Task: estimate the r²SCAN on PBEsol geometries result for randomly distributed C interstitials in ruthenium metal (No. 194) (6.2 for every 100 atomic sites of the perfect crystal).
Answer: approximate relative contribution of ruthenium to the PDOS at E_F 99 % and approximate relative contribution of carbon to the PDOS at E_F 1 %